formula, symmetry, theory, heat of formation [eV atom⁻¹]
Ta2LaN4, Cmcm, r²SCAN, -1.47
Sc4CNS2, P-3m1, r²SCAN, -1.83
Sn2Cu2Ca3P4, P-3m1, r²SCAN+rVV10, -0.81
Zn3IrLa2, Cm, r²SCAN, -0.51
Ga2UCl6, P21/c, r²SCAN+U, -1.49
Ga2Rh2SrB, P4/mmm, r²SCAN, -0.62
Co4Y3Ge4, I-43m, r²SCAN, -0.56
Ni6Zr5Sc, Immm, r²SCAN, -0.34
VNbBaO6, P3, r²SCAN, -2.94
AlAg5Pd6, Cmmm, r²SCAN, -0.25
RhMnCa2O6, C2/m, r²SCAN+U, -2.22
Sr4HfP4, P-43n, r²SCAN+rVV10, -1.33